At the r2SCAN+rVV10 level, tetragonal potassium titanium antimonide KTiSb in #129 (remark: the magnetic order is undecided) shows a magnetization M of 0.7 μB per atom.
According to r2SCAN+U, rhombohedral rubidium nickel palladium fluoride Rb<sub>2</sub>NiPdF<sub>6</sub> in #160 has a magnetization M of 0.2 μB per atom.
According to r2SCAN+U, RaFeO3 in P-3m1 has a magnetization M of 0.0 μB per atom.
According to r2SCAN, tetragonal thallium silver selenide TlAgSe in #129 has a magnetization M of 0.0 μB per atom.
According to PBE+U, monoclinic rubidium chromium chloride RbCrCl<sub>3</sub> in #15 has a magnetization M of 0.0 μB per atom.
At the r2SCAN level, monoclinic manganese nickel silicide Mn<sub>3</sub>NiSi in #8 shows a magnetization M of 0.7 μB per atom.
At the r2SCAN+U level, tetragonal strontium lanthanum iron oxide SrLaFeO<sub>4</sub> in #107 shows a magnetization M of 0.0 μB per atom.
According to PBE, RbAu in Fm-3m has a magnetization M of 0.0 μB per atom.
At the r2SCAN level, orthorhombic lutetium actinium sulfide LuAcS<sub>3</sub> in #63 shows a magnetization M of 0.0 μB per atom.
At the PBE level, monoclinic lanthanum bismuth copper sulfide LaBiCu<sub>2</sub>S<sub>4</sub> in #4 shows a magnetization M of 0.0 μB per atom.
At the r2SCAN level, Mg5Ir2Pt in R-3m shows a magnetization M of 0.0 μB per atom.
At the r2SCAN level, orthorhombic cesium palladium phosphide CsPd<sub>2</sub>P<sub>2</sub> in #63 shows a magnetization M of 0.0 μB per atom.
At the PBEsol level, tetragonal ZrSrAsH in #129 shows a magnetization M of 0.0 μB per atom.
According to r2SCAN+U+rVV10, tetragonal cesium manganese iodide Cs<sub>2</sub>MnI<sub>4</sub> in #121 (remark: the magnetic order is undecided) has a magnetization M of 0.7 μB per atom.
According to r2SCAN, ScZrGe3 in Pmmn has a magnetization M of 0.0 μB per atom.
At the PBE level, trigonal rubidium palladium carbide Rb<sub>2</sub>PdC<sub>2</sub> in #164 shows a magnetization M of 0.0 μB per atom.
According to r2SCAN, orthorhombic sodium manganese platinum oxide NaMnPt<sub>2</sub>O<sub>6</sub> in #65 (remark: the magnetic order is undecided) has a magnetization M of 0.4 μB per atom.
According to r2SCAN, trigonal Y<sub>2</sub>C<sub>6</sub>Te<sub>3</sub> in #164 has a magnetization M of 0.0 μB per atom.
At the PBE level, orthorhombic BiLu<sub>2</sub>O<sub>4</sub>I in #63 shows a magnetization M of 0.0 μB per atom.
According to PBE, orthorhombic Ta<sub>2</sub>C (tantalum hemicarbide) in #58 has a magnetization M of 0.0 μB per atom.
At the r2SCAN level, Sr2MnTcO6 in R-3 shows a magnetization M of 0.0 μB per atom.
According to r2SCANh, orthorhombic Ra<sub>2</sub>SiS<sub>4</sub> in #62 has a magnetization M of 0.0 μB per atom.
At the r2SCAN level, tetragonal potassium antimonide K<sub>8</sub>Sb in #139 shows a magnetization M of 0.0 μB per atom.
According to r2SCAN, orthorhombic LiNbO<sub>3</sub> (LN) in #46 has a magnetization M of 0.0 μB per atom.
At the r2SCAN level, monoclinic manganese ruthenium oxide Mn<sub>5</sub>RuO<sub>8</sub> in #12 shows a magnetization M of 0.0 μB per atom.
According to r2SCAN, CsNbF6 in Fm-3m has a magnetization M of 0.0 μB per atom.
At the HSE06 level, monoclinic copper iron chromium oxide Cu<sub>5</sub>Fe<sub>2</sub>Cr<sub>3</sub>O<sub>10</sub> in #12 shows a magnetization M of 0.0 μB per atom.
According to r2SCAN, orthorhombic SrLu<sub>2</sub>O<sub>4</sub> (strontium lutetium oxide) in #63 has a magnetization M of 0.0 μB per atom.
At the r2SCAN+rVV10 level, monoclinic MnK<sub>4</sub>O<sub>3</sub>I<sub>2</sub> in #11 shows a magnetization M of 0.0 μB per atom.
At the r2SCAN level, Co6Ni in R-3 shows a magnetization M of 1.7 μB per atom.
According to r2SCAN, tetragonal sodium lithium zinc nitride NaLiZn<sub>2</sub>N<sub>2</sub> in #115 has a magnetization M of 0.0 μB per atom.
At the r2SCAN level, NaLi2Pt2Zn3 in R3m shows a magnetization M of 0.0 μB per atom.